DFT results

crystal & space group & method & remark & energy relative to the composition-weighted average of LaPtAs and LaPtSb in their P63/mmc forms [meV atom⁻¹] \\
\hline
ordered LaPtSb$_{0.25}$As$_{0.75}$ & Imm2 & PBEsol & doubtful: the cell and its end members may not have kept one structure & 9.056 \\